HSE06 predicts that Zn incorporated on the Co sublattice (site 1 of 2) in Y5Co2Si in Fmmm, No. 69 (1 in 8) has a ΔE_sub of -1.10 eV.
HSE06+D3(BJ) gives a 2D sheet of SbTeCl in P3m1, No. 156 (3 layers) a calculated Eg of 0.00 eV.
rev-vdW-DF2 predicts that CrSb3S8 in R-3m, No. 166 has an average volume per atom of 22.3 Å³/atom.
SevenNet-l3i5 (machine-learned potential) predicts that In2AlF6 in C2/m, No. 12 (remark: without LO-TO splitting) has a highest phonon wavenumber at q = 0 (without LO–TO splitting) of 536 cm⁻¹.
optB88-vdW predicts that the (100) surface of RuCu5 in C2/m, No. 12 (15.4 Å film) has a DOS near EF (about ±0.2 eV) of 0.525 states/eV per atom.
PET-MAD-S 1.6 (machine-learned potential) gives K2AsPH2 in P1, No. 1 (remark: doubtful: the cell and its end members may not have kept one structure) a formation energy referenced to the P1 phases of KPH and KAsH of 9.467 meV per atom.
PBEsol gives the (110) surface of HoAuPb in F-43m (4.8 Å film) a work function Φ of 3.64 eV.
PBE0 gives neutral antisite Fe on the Al sublattice in FeAlF6 in R-3, No. 148 (32-atom cell) a calculated widest gap in the density of states around EF of 5.082 eV, a calculated occupied-unoccupied gap of 5.082 eV, a total magnetic moment per cell of 25 μB and a largest on-site spin moment of 4.306 μB.